Simulation summary

compound	symmetry	case	method	result	experiment
Cs2NaSbF6	Fm-3m	-	G0W0 with spin-orbit coupling	calculated bandgap energy 7.1 eV	-
KVOF4	P21/c	-	HSE06	calculated bandgap energy 5.4 eV	-
Li2Cu3Si	R-3m	-	PBEsol	Allen–Dynes logarithmic average frequency 20.8 meV; clean-limit London penetration depth 38 nm; intrinsic coherence length ξ$_{0}$ 1298 nm; λ⟨ω²⟩ 291 meV²	-
Ba1 Br1 O3 Sb1	R$\bar{3}$	-	r2SCAN	net magnetic moment μ 0.0 μB/atom	-
lithium yttrium oxide (Li$_{2}$Y$_{3}$O$_{5}$)	C2/m	-	PBEsol	mass per unit volume 4.82 g/cm³; DOS at the Fermi level 0.18 per eV per atom	-
LaCo$_{3}$Ni$_{2}$ intermetallic	P6/mmm	-	r2SCAN	mass per unit volume 8.39 g/cm³; energy relative to the most stable decomposition products 101 meV/atom; atomisation energy per atom 4.61 eV per atom; DOS at the Fermi level 0.90 per eV per atom	-
Br1 Cl1 S2 Sb2	Pmn2$_{1}$	-	HSE06+D3	calculated lowest direct bandgap 2.55 eV; mass per unit volume 4.76 g/cm³; energy relative to the most stable decomposition products 2 meV/atom	-
B2 O4 Sr1	C2/c	-	r2SCAN	net magnetic moment μ 0.0 μB/atom	-
BiTe2	P-3m1	wavelength: 250, thickness: 10	PBEsol	lowest principal plasma energy 7.40 eV; ratio of the two largest principal plasma energies (smaller/larger) 0.86; reflectance (250 nm) 48 %; plasmonic quality factor −ε$_{1}$/ε$_{2}$ at 250 nm 1.14; color coordinate L* 94; CIELAB red–green component 0.00	-
rhodium antimonide (RhSb$_{2}$)	Pa$\bar{3}$	-	r2SCAN	mass per unit volume 8.64 g/cm³; energy relative to the most stable decomposition products 141 meV/atom; atomisation energy per atom 3.87 eV per atom; DOS at the Fermi level 0.75 per eV per atom	RhSb2 (arsenopyrite, P21/c): density 8.89 g/cm³ (298 K)
Ca1 S4 Si1 Sn1	Pnma	-	r2SCAN+rVV10	energy relative to the most stable decomposition products 8 meV/atom	-
I1 P1 Sr2	R$\bar{3}$m	-	HSE06	calculated lowest direct bandgap 2.38 eV	-